{"formula": "calcium gallium bromide (Ca2GaBr)", "sg": "No. 11", "xc": "r2SCAN+rVV10", "real part of the dielectric function at 633 nm": 4.1, "imaginary relative permittivity (2nk) at 633 nm": 13}